DFT-r2SCAN gives Zn-site Si in zinc(II) oxide (defect charge of +2) a Si–O interatomic distance (4 closest O neighbours) of 1.66 Å and a Si–O stretching force constant for the 4 nearest O neighbors of 18.6 eV/Å².